Nb2RhV (Ama2, No. 40) / r2SCAN meta-GGA / small-sphere absorption in water over the 400–700 nm range 10 μm²/μm³ / small-sphere absorption in water over the 700–1350 nm range 2.6 μm²/μm³
GeMn3N (Pm-3m, No. 221) / r2SCAN meta-GGA / Re(ε) at 633 nm -0.17 / dielectric loss factor ε″ at 633 nm wavelength 19
C24H16CuF6O4 (P-1) / r²SCAN+rVV10 / volume 10 A^3/atom
IrLuSn (P-62m, No. 189) / r2SCAN meta-GGA / number of 5d electrons per lutetium atom in filled states 2.2 / normalized first moment of the occupied Lu 5d projected density of states about EF -2.88 eV / number of 4f electrons per lutetium atom in filled states 14 / normalized first moment of the occupied Lu 4f projected density of states about EF -4.68 eV / number of 5d electrons per iridium atom in filled states 8.1 / normalized first moment of the occupied Ir 5d projected density of states about EF -2.57 eV
InPd7Si2 (I4/mmm, No. 139) / r2SCAN meta-GGA / Pd 4d contribution to N(EF) in states per eV per Pd atom 0.17 / In 5s contribution to N(EF) in states per eV per In atom 0.076 / In 5p contribution to N(EF) in states per eV per In atom 0.34 / Si 3p contribution to N(EF) in states per eV per Si atom 0.35
BaO3Pt (C2/m, No. 12) / r2SCAN meta-GGA / minimum platinum–oxygen bond distance d_min 2.03 Å / minimum barium–oxygen bond distance d_min 2.75 Å
Ge2Si2Sr3 (C2/m, No. 12) / r2SCAN meta-GGA / EFG Vzz (Ge) -11.4 ×10²¹ V/m² / Ge quadrupolar asymmetry parameter ηQ 0.98 / magnitude of e²qQ/h at the Ge site 54.1 MHz / maximum germanium nuclear quadrupole resonance (NQR) frequency 8.27 MHz / EFG Vzz (Si) 4.79 ×10²¹ V/m² / Si quadrupolar asymmetry parameter ηQ 0.73
Pt4Sc (Imma, No. 74) / r2SCAN meta-GGA / spectral width of the hyperbolic regime 0.00 eV / average interband contribution to Im(ε) in the 800–2500 nm range 50
CmSb3S6 (P2_1/m, No. 11) / r²SCAN+rVV10 / minimum antimony–sulfur bond distance d_min 2.45 Å / Cm–S nearest-neighbor distance 2.83 Å
C14H40N6O16 (P-1, No. 2) / r²SCAN+rVV10 / volume 8 A^3/atom
Ba6PSe2I3 (C2/m) / HSE06 hybrid DFT / calculated band-gap energy 0.0 eV
Cu2Mg3Sr2 (C2/m, No. 12) / r2SCAN meta-GGA / minimum magnesium–copper bond distance d_min 2.76 Å / minimum strontium–copper bond distance d_min 3.17 Å